Simulation summary

Calculations on rutile-type IrO$_{2}$ with vdW-DF2 yield a calculated band gap of 0.00 eV. Experimentally, it has a band gap of 0 eV (rutile, metallic, no gap).

Calculations on MgCd$_{5}$Se$_{3}$Te$_{3}$ in P3m1 (under uniaxial strain of -0.5% in the [0001] direction) with HSE06@PBE yield a calculated band gap of 1.07 eV.

With LDA, we obtain for InGa3Te4 in P3m1 (remark: doubtful: the gap is so narrow that the bands may be crossed or inverted) a calculated band gap of 0.13 eV.

Calculations on GeSi2N4 in P21/m (+0.5% uniaxial strain along [001]) with HSE06@PBE yield a calculated band gap of 4.96 eV.

With GW (G₀W₀@PBE), we obtain for InScN2 in P3m1 (at 9 GPa) a calculated band gap of 1.08 eV.

With rev-vdW-DF2, we obtain for InGaNBi in P3m1 (sheared by +3.38% between the [11$\bar{2}$0] and [1$\bar{1}$00] axes) a calculated band gap of 0.00 eV.

Calculations on NbWSi$_{4}$ in Cmmm with PBEsol yield a calculated band gap of 0.00 eV.

Calculations on IrPtS$_{2}$Te$_{2}$ in Cm ((001) plane strained biaxially by +1.5%) with PBE+D3(BJ) yield a calculated band gap of 0.00 eV.

Calculations on KNaVF$_{6}$ in F$\bar{4}$3m with PBEsol yield a calculated band gap of 0.00 eV.

With HSE06, we obtain for SrPbZr$_{2}$O$_{6}$ in P4/mmm (in the SrPbTi$_{2}$O$_{6}$ lattice) a calculated band gap of 4.82 eV.

Calculations on ordered MoS$_{1.25}$Se$_{0.75}$ in P3m1 ((0001) plane strained biaxially by +2.4%) with HSE06@PBE (remark: doubtful: the k-points may have missed a band edge, or a crossing of bands) yield a calculated band gap of 0.73 eV.

Calculations on a sheet of In5GaSe6 (-1.5% biaxial strain in its plane) with PBE0@PBE yield a calculated band gap of 3.12 eV.

Calculations on Mn3Ni3BiP2 in P-6 with PBEsol yield a calculated band gap of 0.00 eV.

Calculations on Bi4PO4Cl in C2/m with PBEsol yield a calculated band gap of 0.39 eV.

With PBE, we obtain for Ruddlesden-Popper Sr$_{3}$Mo$_{2}$O$_{7}$ in I4/mmm (+2% equibiaxial strain in (001), other strain components zero) a calculated band gap of 0.00 eV.

Calculations on Y$_{2}$TaAsO$_{8}$ in Cm (-3% equibiaxial strain in (100), other strain components zero) with r2SCAN yield a calculated band gap of 3.47 eV.